formula & symmetry & theory & result \\
\hline
SrV2O(PO4)2 & Pnma & r2SCAN+U & mean Sr Bader volume 16.9 Å^3; mean V Bader volume 8.4 Å^3; mean P Bader volume 2.8 Å^3; mean O Bader volume 15.2 Å^3 \\
La2CuPtO6 & C2/m & r2SCAN+U & mean La Bader volume 17.9 Å^3; mean Cu Bader volume 8.7 Å^3; mean Pt Bader volume 12.3 Å^3; mean O Bader volume 11.6 Å^3 \\
MnGa2TeO8 & Cmmm & r2SCAN+U & mean Mn Bader volume 6.8 Å^3; mean Ga Bader volume 6.9 Å^3; mean Te Bader volume 8.4 Å^3; mean O Bader volume 11.7 Å^3 \\
orthorhombic Na$_{2}$TlCrF$_{8}$ & Cmmm, no. 65 & r2SCAN+U & mean Na Bader volume 7.9 Å^3; mean Tl Bader volume 16.1 Å^3; mean Cr Bader volume 7.6 Å^3; mean F Bader volume 15.7 Å^3 \\
Zr2Ir2Ge & C2/c & r²SCAN & mean Zr Bader volume 13.5 Å^3; mean Ir Bader volume 21.9 Å^3; mean Ge Bader volume 17.1 Å^3 \\
hexagonal Hf$_{6}$CrAl$_{2}$ & P-62m, no. 189 & r²SCAN & mean Hf Bader volume 18.7 Å^3; mean Cr Bader volume 21.0 Å^3; mean Al Bader volume 23.4 Å^3 \\
tetragonal VPd$_{6}$Al & P4/mmm, no. 123 & r²SCAN & mean V Bader volume 10.0 Å^3; mean Pd Bader volume 16.4 Å^3; mean Al Bader volume 7.5 Å^3 \\
triclinic AsP$_{2}$O$_{7}$ & P1, no. 1 & r²SCAN & mean As Bader volume 9.2 Å^3; mean P Bader volume 2.8 Å^3; mean O Bader volume 15.2 Å^3 \\
Ni2RhTe4 & Imma & r²SCAN & mean Ni Bader volume 14.4 Å^3; mean Rh Bader volume 17.2 Å^3; mean Te Bader volume 27.5 Å^3 \\
monoclinic BaAu$_{3}$Si$_{2}$ & C2/m, no. 12 & r²SCAN & mean Ba Bader volume 26.6 Å^3; mean Au Bader volume 26.9 Å^3; mean Si Bader volume 13.9 Å^3 \\
C2H10Cl4N2Zn & P212121 & r2SCAN+rVV10 & mean N Bader volume 12.3 Å^3; mean H Bader volume 4.2 Å^3; mean Zn Bader volume 12.4 Å^3; mean C Bader volume 7.9 Å^3; mean Cl Bader volume 33.2 Å^3 \\
RbNaAgCl3 & P21/m & r2SCAN+rVV10 & mean Rb Bader volume 27.4 Å^3; mean Na Bader volume 9.2 Å^3; mean Ag Bader volume 20.7 Å^3; mean Cl Bader volume 32.9 Å^3 \\
eta-carbide W$_{3}$Ni$_{3}$C & - & r²SCAN & mean W Bader volume 13.5 Å^3; mean Ni Bader volume 10.9 Å^3; mean C Bader volume 10.0 Å^3 \\
monoclinic NaBi$_{2}$IrO$_{6}$ & P2$_{1}$/c, no. 14 & r²SCAN & mean Na Bader volume 8.0 Å^3; mean Bi Bader volume 18.6 Å^3; mean Ir Bader volume 11.3 Å^3; mean O Bader volume 13.3 Å^3 \\
cubic Ca$_{5}$Ni$_{6}$Ge$_{6}$ & Im-3m, no. 229 & r²SCAN & mean Ca Bader volume 13.3 Å^3; mean Ni Bader volume 16.0 Å^3; mean Ge Bader volume 23.2 Å^3 \\
cubic Hf$_{3}$TiN$_{4}$ & Pm-3m, no. 221 & r²SCAN & mean Hf Bader volume 10.8 Å^3; mean Ti Bader volume 8.8 Å^3; mean N Bader volume 12.0 Å^3 \\